Relaxed structures from a DFT study of an O vacancy near the interface of amorphous HfO2 on monolayer WSe2

They can include metastable forms and reference structures, such as a clean host or a free molecule. Learned potentials proposed many of the starting structures, and made any amorphous part.

A reaction's end (H8Hf50O103Se32W16), relaxed in HSE06+D3(BJ):
209
Lattice="13.1978 0 0 0 11.4296 0 0 0 20.1295" pbc="T T T"
Se 2.014 0.629 1.62
Se 8.661 0.636 1.555
Se 11.954 0.636 1.592
Se 5.316 0.655 1.594
Se 0.393 3.483 1.595
Se 3.657 3.465 1.62
Se 6.979 3.481 1.551
Se 10.323 3.48 1.565
Se 2.027 6.349 1.615
Se 5.293 6.346 1.577
Se 11.96 6.34 1.584
Se 8.648 6.369 1.55
Se 0.392 9.205 1.601
Se 3.649 9.236 1.614
Se 7.007 9.232 1.572
Se 10.315 9.218 1.576
W 8.651 2.543 3.2
W 11.937 2.535 3.247
W 5.34 2.552 3.241
W 3.67 5.381 3.247
W 6.991 5.398 3.183
W 10.296 5.393 3.207
W 11.94 8.244 3.239
W 5.331 8.278 3.203
W 8.652 8.27 3.209
W 7.002 11.136 3.214
W 10.295 11.118 3.232
W 2.021 2.526 3.276
W 0.375 5.386 3.251
W 2.034 8.259 3.265
W 0.379 11.103 3.27
W 3.678 11.119 3.26
Se 7.021 3.508 4.847
Se 8.635 6.349 4.838
Se 5.352 6.362 4.828
Se 2.029 0.621 4.929
Se 5.36 0.649 4.888
Se 11.922 0.637 4.909
Se 8.644 0.653 4.873
Se 0.366 3.495 4.913
Se 3.682 3.483 4.91
Se 10.273 3.502 4.873
Se 2.017 6.34 4.89
Se 11.916 6.341 4.896
Se 0.375 9.194 4.916
Se 3.704 9.205 4.904
Se 6.991 9.222 4.854
Se 10.286 9.209 4.885
H 6.238 6.516 6.99
H 2.832 5.946 7.093
H 8.4 7.256 7.263
H 0.347 0.408 7.544
O 5.571 3.481 7.495
O 3.516 6.244 7.704
O 0.08 10.927 7.73
O 0.984 2.186 7.766
O 11.021 2.494 7.825
O 6.273 6.315 7.933
O 8.299 7.939 7.934
Hf 6.104 1.707 8.126
O 2.706 9.531 8.238
O 4.05 1.093 8.297
O 8.087 1.3 8.414
O 13.067 5.108 8.49
Hf 12.69 3.229 8.611
O 1.015 7.703 8.601
Hf 4.902 4.86 8.686
O 10.57 6.435 8.941
O 11.865 8.663 8.88
O 6.052 11.194 8.903
Hf 2.415 1.995 9.085
Hf 3.001 7.685 9.12
O 5.007 8.818 9.086
Hf 0.601 9.687 9.1
O 3.155 3.947 9.213
Hf 4.055 10.662 9.247
Hf 9.924 2.003 9.329
Hf 9.904 8.301 9.285
Hf 6.627 7.731 9.406
Hf 12.596 6.761 9.488
O 8.733 3.687 9.578
O 9.853 11.145 9.725
O 2.095 0.105 9.859
O 8.038 9.234 9.879
Hf 7.794 11.276 9.912
O 4.577 6.59 10.017
O 0.79 2.917 10.241
O 11.675 1.322 10.341
O 11.274 3.659 10.297
O 6.222 4.9 10.257
Hf 9.824 5.185 10.511
O 2.022 6.285 10.63
O 8.711 7.017 10.661
O 2.205 9.113 10.656
O 12.987 10.544 10.921
Hf 7.22 3.247 11.003
O 8.44 1.411 11.128
O 3.197 2.27 11.136
Hf 2.271 4.305 11.095
O 13.143 7.91 11.158
O 10.448 8.944 11.212
O 11.455 6.106 11.311
O 4.352 10.794 11.303
Hf 11.087 11.079 11.372
O 6.381 7.869 11.521
O 7.069 10.493 11.73
Hf 12.549 2.615 11.807
Hf 1.604 10.981 11.832
Hf 5.268 6.049 11.885
O 8.738 4.357 12.037
Hf 1.748 7.722 12.126
Hf 8.423 8.716 12.067
O 6.28 1.875 12.277
O 3.75 4.813 12.309
Hf 4.377 1.263 12.355
O 0.769 4.256 12.386
O 3.822 7.858 12.483
O 0.729 1.262 12.645
Hf 11.684 7.621 12.636
Hf 5.274 9.384 12.634
O 6.238 4.381 12.672
O 11.254 1.189 12.803
O 9.373 10.643 12.9
Hf 7.643 0.505 13.143
O 1.327 9.477 13.178
O 2.917 0.184 13.276
O 11.704 3.679 13.336
O 0.446 6.99 13.54
O 9.733 8.05 13.516
O 5.576 11.304 13.641
O 7.124 8.904 13.688
O 11.918 9.468 13.674
O 8.561 2.244 13.79
O 3.702 2.497 13.921
Hf 7.881 4.224 13.915
O 5.285 6.359 14.028
Hf 13.14 5.017 14.14
O 8.008 6.223 14.107
O 11.406 6.18 14.12
Hf 10.517 2.355 14.298
Hf 1.887 1.561 14.435
Hf 4.428 4.333 14.377
O 2.832 5.536 14.621
O 4.811 9.004 14.664
O 0.652 3.109 14.829
Hf 10.262 9.999 14.783
O 6.34 3.906 15.15
Hf 6.656 7.534 15.109
Hf 0.361 9.422 15.06
O 7.69 11.335 15.121
O 9.61 4.236 15.162
Hf 9.749 6.48 15.191
Hf 3.532 7.256 15.262
O 10.178 0.621 15.354
O 1.264 11.247 15.417
Hf 5.642 10.731 15.581
O 2.036 8.528 15.758
O 10.186 8.336 15.956
O 11.949 10.333 15.996
O 11.499 2.566 16.127
O 13.121 5.173 16.156
O 2.296 2.075 16.443
O 5.22 7.045 16.412
O 4.292 3.913 16.495
O 7.971 6.832 16.458
O 6.689 9.333 16.61
O 6.1 1.119 16.674
O 4.035 11.073 16.823
O 8.165 2.816 16.921
Hf 0.244 3.204 16.901
O 12.873 8.006 16.868
Hf 8.334 0.744 16.957
Hf 6.24 3.381 17.116
O 10.21 5.808 17.112
O 2.977 6.589 17.098
Hf 11.412 0.546 17.174
O 9.642 10.575 17.226
Hf 10.106 3.697 17.299
Hf 1.97 0.156 17.39
O 0.104 1.179 17.592
Hf 1.688 7.994 17.83
Hf 10.811 8.876 17.827
Hf 12.383 6.11 17.93
O 9.994 1.657 18.032
Hf 3.243 3.111 18.047
O 6.467 5.129 18.083
O 11.92 4.078 18.182
O 1.452 3.77 18.333
Hf 8.176 6.415 18.345
Hf 4.75 6.478 18.251
O 1.398 9.948 18.268
Hf 5.104 0.494 18.441
O 7.33 0.026 18.561
O 8.873 8.347 18.629
Hf 7.091 9.414 18.57
O 5.238 2.566 18.68
O 11.809 10.496 18.698
O 3.128 1.136 18.767
H 12.761 10.358 18.849
O 0.816 6.609 18.888
O 6.47 7.481 18.928
O 3.612 8.085 18.937
O 9.017 4.561 18.956
O 11.267 7.371 18.962
O 3.651 4.948 19.134
H 2.73 5.254 19.223
H 4.114 8.912 19.158
O 5.274 10.079 19.171
H 8.507 3.985 19.533
